Calculated properties

- 4H-silicon carbide (space group P63mc), W_{i}, net spin 0 μB at charge +4 and 1 μB at charge +3: r²SCAN (remark: an unsure charge correction; one charge would lose its carrier to a band; such barriers missed their lab check, and real ones can be far lower) ΔEb for hole capture, q = +3 (classical, from potential energy curves along the configuration coordinate) 0.27 eV, activation barrier for capture of a hole at charge +3, Marcus model 0.27 eV
- gallium(III) nitride (GaN), Hg_{Ga}, net spin 1 μB at charge 0 and 0 μB at charge -1: HSE06 (remark: from an extrapolated curve; such barriers missed their lab check, and real ones can be far lower) ΔEb for hole capture, q = -1 (classical, from potential energy curves along the configuration coordinate) 0.10 eV